Computed values

gas-phase dissociative ionization e⁻ + GaEt3 → GaEt2⁺ + C2H5 + 2 e⁻; CCSD(T)//ωB97X-D3(BJ) (remark: not checked against measurements); thermodynamic energy threshold E_thr at 0 K 8.88 eV
amorphous InGaZnO4 of low density (4.75 g/cm³), In atom (neighbours O at 2.01, 2.06, 2.07 and 2.10 Å; nearest metal Zn at 3.25 Å; 4.76 Å from the defect) at an O vacancy (charge +1; the missing O was bonded to 2 In and 1 Ga; nearest metals Ga at 1.7 Å, In at 2.3 Å, In at 2.3 Å, Ga at 3.3 Å and Zn at 3.3 Å); HSE06 on r2SCAN geometries (remark: a learned potential made the glass; this form is never the stable one in HSE06); atomic s spin population ρs in the PAW sphere 0.007 electrons; spin-up minus spin-down p occupancy of the atom's PAW sphere 0.004 electrons; local d spin magnetization in the PAW sphere 0.001 electrons
c-elemental silicon, substitutional Ni atom (Ni(Si)), at the chemical-potential limit giving the lowest formation energy, Δμ(Ni) = -1.05 eV, Δμ(Si) = 0 eV (elemental references); r2SCAN with HSE06 band edges (remark: not checked against measurements); formation energy E_f of the defect with charge 0 for a Fermi level at the top of the valence band 2.85 eV; formation energy E_f of the defect with charge -1 for a Fermi level at the top of the valence band 3.58 eV; formation energy E_f of the defect with charge -2 for a Fermi level at the top of the valence band 4.86 eV; formation energy (EF = Eg/2) 2.85 eV
3C-carborundum, W replacing Si (W(Si)), charge state +2; PBEsol (partly with r2SCAN force constants) + T-matrix (remark: not checked against measurements; the defect's scattering is probably a little low; a weak resonance can come from the cell's size; from a small supercell, whose images affect the defect strongly); frequency of resonant phonon scattering 3.9 THz
zinc-blende ZnSe (space group F-43m, No. 216), Cr interstitial defect (Cr(i)); HSE06; nearest-neighbor Cr-Se distance (charge state +2) 2.68 Å; nearest-neighbor Cr-Se distance (charge state +1) 2.54 Å
In-Zn-O in the amorphous phase (In:Zn at. ratio 1:3), O atom (bonded to 4 Zn; 3.51 Å from the defect) at interstitial H (charge -1; as H on metal; nearest metals Zn at 1.7 Å, Zn at 1.7 Å, Zn at 2.6 Å, Zn at 2.6 Å and Zn at 2.7 Å); LAK on r2SCAN geometries (remark: such values missed their lab check; a learned potential made the glass; usually not the lowest form at this charge); ¹⁷O QCC (C_Q) -2.65 MHz
rutile SnO2(110), hydroxylated with 4.7 terminal OH/nm² and 4.7 bridging OH/nm², reaction O-H* + O-GaMe2* → (O)2GaMe* + CH4 (later ligand exchange; following O-H* + GaMe3 → O-GaMe2* + CH4; the grafted Ga is bonded to one O and one OH of the surface), 1.29 nm² supercell; HSE06-D3(BJ)//r2SCAN+rVV10 (remark: r2SCAN+rVV10 missed its lab check on barriers; other bonds change too; sensitive to the slab's thickness); energy barrier 1.36 eV; reverse barrier height with respect to the products in their adsorbed state 0.64 eV
gaseous Hf(NH2)(NMe2), name: amido(dimethylamido)hafnium; ωB97X-D3(BJ); center–ligand internuclear distance R(Hf–N) 2.008 Å; N–Hf–N angle 130 °
In-Ga-O in the amorphous phase (In:Ga at. ratio 3:1), In atom (bonded to 6 O; 3.60 Å from the defect) at interstitial H (charge +1; as a hydroxyl; nearest metals Ga at 2.5 Å, In at 2.7 Å, Ga at 2.9 Å, Ga at 3.2 Å and In at 3.2 Å); LAK on r2SCAN geometries (remark: such values missed their lab check, which had only other elements; a learned potential made the glass); nuclear quadrupole interaction constant C_Q(¹¹⁵In) -166 MHz
bare W(110), reaction [S]* + SiH(NMe2)3 → NMe2* + [S]SiH(NMe2)2* (SiH(NMe2)3 = tris(dimethylamino)silane) at a full inhibitor layer of butanethiol (bound by BuSH → C4H9* + S* + ½ H2; 2.7 per nm²), 1.48 nm² cell; optB88-vdW//r2SCAN+rVV10 (remark: not checked against measurements; the separated products may be too high); energy of the separated products relative to the separated reactants 3.34 eV
surface-bound MoOI on (10-11)-oriented hexagonal MoSi2 with silicon termination; r2SCAN+rVV10//rev-vdW-DF2 (remark: the same calculation in rev-vdW-DF2 missed its lab check on binding energies); harmonic Gibbs free energy of adsorption at 10 Pa and 200 °C -4.03 eV; harmonic Gibbs free energy of adsorption at 10 Pa and 300 °C -3.72 eV; harmonic Gibbs free energy of adsorption at 10 Pa and 400 °C -3.42 eV
gaseous CClBr2I, name: dibromochloroiodomethane; r2SCAN-D4//ωB97X-D3(BJ) (remark: this method's mean absolute error is over its lab check's limit); vertical IE 9.25 eV
[Cr(NH2OH)(H2O)5]3+ in water, octahedral, quartet, ligand bound by 1 O on N, protonated at amine N; ligand, in any protonation state: hydroxylamine; ωB97M-V/SMD//B3LYP-D4 with no outer waters; partial charge on Cr from IAO population analysis 1.59 e; IAO charge on the NH2OH ligand 0.35 e; ⟨q_IAO⟩ of the H₂O ligands 0.21 e; most positive H atomic charge (IAO) 0.458 e; spin population on Cr 2.92
gaseous [Mo(OiPr)4]2; PBE0-D3(BJ) (remark: a ground state's spin is unsure); energy of the broken-symmetry singlet relative to the quintet -12.4 kJ/mol
MeSH adsorbed on TiN(111), with a full layer of NH in the places of the next N, undissociated, 1.08 molecules/nm²; rev-vdW-DF2 (remark: not checked against measurements; an idealized termination); adsorption energy, defined as E(adsorbate/surface) − E(surface) − E(free adsorbate) -0.29 eV
formation of [Cu(C6H4NO2)(H2O)4]⁺ from [Cu(H2O)6]²⁺ and C6H4NO2⁻ with release of 2 H2O in aqueous solution, ligand, in any protonation state: picolinate; PBE0-D3(BJ)/SMD//B3LYP-D4 with 12 explicit outer waters (remark: the same calculation in ωB97M-V/SMD missed its lab check; the method's mean absolute error on like measurements is 2.2 log units); log10 of the stability constant at 25 °C 10.9
dissociative attachment process e + MnH(CO)2 → H + Mn(CO)2⁻ in the gas phase; CCSD(T)//ωB97X-D3(BJ) (remark: not checked against measurements; a ground state's spin is unsure); thermodynamic energy threshold E_thr at 0 K 1.88 eV
cubic zinc monosulfide, sulfur divacancy (V(S)–V(S)), energetically preferred configuration in each charge state; HSE06 (remark: it may have changed its form; not checked against measurements); charge transition level ε(+2/0) relative to the VBM at -2% biaxial strain in the (001) plane, most favorable defect orientation 1.635 eV; ε(+2/0) − E_VBM for the lowest-energy orientation under [110] uniaxial stress at -1% strain 1.744 eV
Zr-substituted Pca2₁ HfO2, 50% of cation sites, stress-free, one Hf16Zr16O64 SQS, monodomain, 1 = long axis, 3 = polarization direction with fluorite as the nonpolar reference; r2SCAN+rVV10 (remark: not checked against measurements); stiffness coefficient C11 397 GPa; stiffness coefficient C22 404 GPa; stiffness coefficient C33 391 GPa; stiffness coefficient C23 131 GPa; stiffness coefficient C13 116 GPa; stiffness coefficient C12 154 GPa
Ga-Zn-O in the amorphous phase (Ga:Zn at. ratio 5:1), O atom (bonded to 3 Ga; 2.50 Å from the defect) at an O vacancy holding two H (charge 0; as two H on metals; the missing O was bonded to 3 Ga; nearest metals Ga at 1.6 Å, Ga at 2.0 Å, Ga at 2.1 Å, Ga at 3.5 Å and Ga at 3.5 Å); HSE06 on r2SCAN geometries (remark: such values missed their lab check; a learned potential made the glass); ¹⁷O QCC (C_Q) 5.73 MHz
SiF3 adsorbed on Ir(111); r2SCAN+rVV10//rev-vdW-DF2 (remark: the same calculation in rev-vdW-DF2 missed its lab check); reaction energy to form it from the gases HF, SiH4 and H2 -5.64 eV
polar orthorhombic (Pca21) HfO2 with Mg on 3.12% of the cation sites and compensating vacancies on 1.56% of the O sites, zero stress, one Hf31MgO63 special quasirandom structure (SQS); r2SCAN+rVV10; average effective coordination number of Mg 5.6; mean bond length around Mg 2.105 Å; average effective coordination number of Hf 6.7; mean bond length around Hf 2.128 Å; average effective coordination number of O 3.4; mean bond length around O 2.127 Å
gas-phase reaction GaMe2(NEtMe) → GaMe2(NHMe) + C2H4; PBE0-D3(BJ) (remark: not checked against measurements); enthalpy of activation at 298 K (one step) 276.2 kJ mol⁻¹; single-step entropy of the transition state relative to the reactants at 298 K and 1 bar 2 J/(mol K)
columbium (space group Im-3m, No. 229), Ti substituting for Nb at the unstable stacking fault for 1/2[1-11] slip on (110); PBEsol on r2SCAN geometries (remark: not checked against measurements); E_seg at the site nearest the fault plane, negative for binding -0.118 eV
gas-phase reaction IrCl2 → IrCl + Cl; r2SCAN-D4//PBE0-D3(BJ) (remark: not checked against measurements; spin-orbit coupling is treated only roughly); bond dissociation enthalpy, ΔH_298 415.8 kJ mol⁻¹
an isolated pair of neutral Sn and Re atoms, lowest electronic state found, head-on collision, by centre-of-mass energy; scalar-relativistic Hartree-Fock (remark: not checked against measurements); closest-approach distance at 300 eV 0.995 Å; closest-approach distance at 1000 eV 0.746 Å; closest-approach distance at 3000 eV 0.549 Å
ordered Hf0.5Zr0.5O2 (space group Pc, No. 7), oxygen–hafnium divacancy (V(O)–V(Hf)), polar orthorhombic phase, Hf and Zr in alternate (001) planes, charge -1, spin 1/2, on the O site with 2 Hf and 1 Zr at a mean 2.11 Å, about C1 symmetry, nucleus: O with 2 Hf at 2.06 to 2.13 Å, 1 O at 2.22 Å and 1 Zr at 2.23 Å, 2.22 Å from the atom with the most spin; PBEsol on HSE06 geometries (remark: this charge is never the stable one); ¹⁷O isotropic hyperfine coupling constant -38.8 MHz; anisotropic ¹⁷O hyperfine coupling constant b (A∥ = a + 2b) -50.4 MHz; CQ(¹⁷O) -4.41 MHz; integrated spin magnetization in the atom's Voronoi volume 0.323 electrons
bare Mo(110), reacted hexafluorobutadiene (split into C4F4 (on Mo) and 2 × F (on Mo)), coverage 0.89 per nm²; r2SCAN on r2SCAN+rVV10 geometries (remark: other products may be lower); work function with the adsorbate present 5.14 eV
gas-phase dissociative ionization e⁻ + 1,2,4,5-C6H2F4 → C6H2F3 (SMILES Fc1[c]cc(F)c(F)c1) + F⁺ + 2 e⁻, parent molecule: 1,2,4,5-tetrafluorobenzene; ωB97M-V//ωB97X-D3(BJ); thermodynamic energy threshold E_thr at 0 K 22.84 eV
ethylenediamine-mediated hydrolysis of the Si–O linkage in the SiO2 model compound SiF3-OSiH3 under aqueous conditions, explicit solvation by 3 further H2O, 1 mol dm⁻³ etchant, by an associative mechanism; ωB97M-V/SMD//B3LYP-D4 (remark: this method missed its lab check; the change with temperature is unreliable; another path, with a much lower barrier, may be taken instead); Gibbs energy of activation at 80 °C taken as the largest increase from the reactants or any preceding minimum 40.1 kJ mol⁻¹; base-10 logarithm of the per-bond Eyring rate in s⁻¹ at 80 °C and an etchant concentration of 1 mol L⁻¹ 6.9
reactant complex of the gas-phase ligand exchange TiCpCl3 + Al(CH3)3 → Ti(CH3)CpCl2 + Al(CH3)2Cl, multiplicity: singlet; ωB97M-V//ωB97X-D3(BJ) (remark: not checked against measurements); H − H(separated reactants) at 298 K -39.4 kJ mol⁻¹
otherwise H-terminated Si(001)-(2×1) with a top layer of Ge, reaction B2H6(g) → BH3* + BH3(g) (dissociative adsorption) at the two atoms of one dimer (bare Ge and bare Ge), 2.36 nm² supercell; ωB97M-V//r2SCAN+rVV10 (remark: r2SCAN+rVV10 missed its lab check on barriers; the products lie above the transition state; the saddle covers only part of the step); ΔE‡ (from the adsorbed state) 0.66 eV; relative energy of the transition state (zero = separated reactants) 0.23 eV; max(Ej − Ei) over all states i and later states j of the reaction path, including the desorbed state 0.82 eV